When an atomically thin sheet of HfSn2S3Se3 (space group R3) (3-layer) is calculated with HSE06+D3 (remark: doubtful), the electron affinity is 5.42 eV.
When the (0 1 0) facet of Pb2Sn2SeTe3 (space group C2/m) (11.1 Å thin film) is calculated with hybrid DFT (HSE06), the electron affinity is 4.17 eV.
When the (001) surface of TiGeO4 (space group P21/c) (4.9 Å film) is calculated with DFT (r2SCAN), the electron affinity is 4.53 eV.
We ran DFT (PBEsol) on the (11-20) surface of Pb2CdSnSe4 (space group R3m) (4.2 Å film) and found that its electron affinity is 3.49 eV.
When the (0 0 1) facet of Ca2LaSbO6 (space group P21/c) (16.5 Å thin film) is calculated with r²SCAN+D4 (remark: doubtful: the cells may differ in a second way, such as a distortion that only some of them made, so their differences needn't come from the stated change), the electron affinity is 0.98 eV.
When an atomically thin sheet of ScSb3Se4Te2 (space group Pm) (1L) is calculated with rVV10 (remark: doubtful), the electron affinity is 3.99 eV.
We ran hybrid DFT (HSE06) on the (1 0 0) facet of orthorhombic perovskite CaHfS3 (7.0 Å thin film) and found that its electron affinity is 3.62 eV.
When the (100) surface of Pb2SnSSe2 (space group Imm2) (8.5 Å film) is calculated with DFT (LDA), the electron affinity is 3.85 eV.
When mercury on the gallium site (site 2 of 6) in a sheet of Ga6Te5Se (site fraction 1/18) is calculated with r²SCAN+D3(BJ)-ATM (remark: doubtful), the electron affinity is 4.97 eV.
We ran WC on a (001) film of RhAsTe (about 12 Å thick) and found that its electron affinity is 4.67 eV.
We ran DFT (PBEsol) on the (1 0 1) facet of tetragonal GdNbO4 (9.4 Å thin film) and found that its electron affinity is 2.52 eV.
We ran DFT (PBEsol) on the (11-20) facet of TlMnSbI6 (space group P312) (15.0 Å thin film) and found that its electron affinity is 4.07 eV.
When the (010) surface of Ca2GeS4 (space group Fddd) (12.1 Å film) is calculated with DFT (LDA), the electron affinity is 4.16 eV.
We ran DFT (r2SCAN) on the (0 0 1) facet of NiBiSe (space group P213) (6.1 Å thin film) and found that its electron affinity is 4.41 eV.
When a sheet of U2O4BrCl is calculated with DFT (r2SCAN), the electron affinity is 5.87 eV.
We ran WC on the (1 0 0) facet of TaVO5 (space group P4/n) (3.4 Å thin film) (remark: doubtful: the cell's symmetry or starting geometry may have kept it from a lower structure) and found that its electron affinity is 6.00 eV.
When the (11-20) surface of PdNiF6 (space group R-3) (9.8 Å film) is calculated with DFT (r2SCAN), the electron affinity is 7.65 eV.
When the (001) surface of BiGaO3 (space group Pcca) (19.8 Å film) is calculated with vdW-DF, the electron affinity is 2.72 eV.
We ran DFT (LDA) on the (1 0 0) facet of K2NaSbO4 (space group I-4) (15.3 Å thin film) and found that its electron affinity is 3.98 eV.
We ran DFT (r2SCAN) on the (0 0 1) facet of ordered Sn0.5Ge0.5 (space group Pmma) (H-capped slab of thickness 6.2 Å) and found that its electron affinity is 4.18 eV.
We ran PBEsol+D3 on the (0 1 0) facet of MgCu2SiSSe3 (space group Cm) (11.9 Å thin film) and found that its electron affinity is 3.84 eV.
When the (0 1 0) facet of HNiOCl (space group R3m) (6.5 Å thin film) is calculated with DFT (PBEsol), the electron affinity is 5.47 eV.
We ran hybrid DFT (HSE06) on the (1 0 0) facet of Zn2TaN3 (space group Cmc21) (4.9 Å thin film) and found that its electron affinity is 2.81 eV.
We ran DFT (LDA) on an atomically thin sheet of ordered GaSe0.75S0.25 (space group C2/m) (2-layer) and found that its electron affinity is 4.22 eV.